1. In2Sc2YN5 (Imm2, orthorhombic), +1% biaxial strain in the (001) plane: LDA (remark: doubtful) orientationally averaged effective hole mass (harmonic average) 0.370 m₀
2. AlInGa2As4 (P-4m2), -0.75% uniaxial strain along [110]: PBEsol elastic strain energy 0.296 meV per atom, tension-positive uniaxial stress -0.495 GPa
3. ZnCdMg2O4 (Pm, monoclinic), +3.38% shear strain between [001] and [010]: r2SCAN average nearest-neighbour interatomic distance 1.992 Å, shortest Zn–X distance (X in the first shell) 1.941 Å, maximum first-shell bond length around zinc 1.992 Å
4. Y2O3 (yttrium oxide) (Ia-3, cubic), on the lattice of In2O3: r2SCAN average nearest-neighbour interatomic distance 2.150 Å, average of the 6 shortest interatomic distances from the Y site 2.195 Å
5. Li2BeSiO4 (lithium beryllium silicate) (Pc, monoclinic), +0.75% uniaxial strain along [010]: HSE06@PBE theoretical energy band gap 7.88 eV
6. Pb2ZrTiO6 (P4mm): AM05 V/N 13.5 A^3/atom
7. Ir2Co3 (Immm), -1.5% biaxial strain in the (001) plane: PBE V/N 12.3 A^3/atom
8. Al2Ga3InN6 (P-4m2, tetragonal), -1.5% biaxial strain in the (001) plane: r2SCAN mean high-frequency relative permittivity 5.478
9. TiZrSe4, sheet, +1% biaxial strain in its plane: PBEsol average nearest-neighbour interatomic distance 2.582 Å, thickness t measured between outermost atomic centres 3.148 Å, shortest Ti–X distance (X in the first shell) 2.565 Å, maximum first-shell bond length around titanium 2.567 Å
10. Ag2KAsO4 (I-42m, tetragonal): r2SCAN electron effective mass m* 0.32 m₀
11. GeBi3SbS7 (P3m1, trigonal), -3% biaxial strain in the (0001) plane: LDA elastic strain energy 15.04 meV per atom, mean in-plane stress σ_∥ (positive = tensile) -3.571 GPa
12. Hg2Cd5S7 (R3m, rhombohedral): Stillinger-Weber (force field) Voigt–Reuss–Hill shear modulus 36.00 GPa, Young's modulus (Voigt–Reuss–Hill average) 90.76 GPa, elastic constant C11 114.4 GPa, elastic constant C12 38.73 GPa, elastic constant C13 35.85 GPa, elastic constant C33 118.7 GPa
13. TaMoCo6 (P-6m2), at 2.5 GPa: EAM (force field) V/N 12.0 A^3/atom
14. Sn2ZrPb3O9 (P4/mmm, tetragonal): r2SCAN heat of formation -1.96 eV/atom
15. GaIn2Te2Se (Immm, orthorhombic), +3% uniaxial strain along [010], other dimensions held: PBEsol+D3(BJ) density of electronic states g(E) within roughly 0.2 eV on either side of the Fermi level 0.370 states/eV per atom
16. fcc nickel: SCAN incompressibility 253 GPa; vs measured: bulk modulus 190 GPa (adiabatic)
17. PaSmBa2O6 (Fm-3m, cubic): r2SCAN largest local magnetic moment (spin contribution) 4.941 μB
18. MoWO6, sheet, -0.8% biaxial strain in its plane: HSE06@PBE (remark: doubtful) electron affinity 6.52 eV
19. TlGeI3 (Pm-3m): LDA Voigt–Reuss–Hill shear modulus 13.64 GPa, Young's modulus (Voigt–Reuss–Hill average) 34.96 GPa, elastic constant C11 62.53 GPa, elastic constant C12 8.71 GPa, elastic constant C44 8.34 GPa
20. GeSi3C (Cm, monoclinic), +3% biaxial strain in the (001) plane: PBEsol density of electronic states g(E) within roughly 0.2 eV on either side of the Fermi level 0.047 states/eV per atom, mean in-plane stress σ_∥ (positive = tensile) 6.076 GPa
21. InNaI2O6 (Pc, monoclinic), +1.5% biaxial strain in the (001) plane: PBEsol orientationally averaged effective hole mass (harmonic average) 1.395 m₀, elastic strain energy 1.664 meV per atom, mean in-plane stress σ_∥ (positive = tensile) 0.953 GPa
22. Al2ScLaO6 (P-3m1, trigonal): revTPSS V/N 12.0 A^3/atom
23. KGeVO4 (Pna2_1, orthorhombic): PBE+U V/N 16.9 A^3/atom
24. AgW4 (I4/mmm, tetragonal): PET-OMat-S (machine-learned potential) elastic constant C44 97.89 GPa, isotropic Poisson ratio (VRH) 0.344, aggregate compressional wave velocity V_P 4.309 km/s, v_t (polycrystal) 2.104 km/s, Debye temperature from elastic constants 276.1 K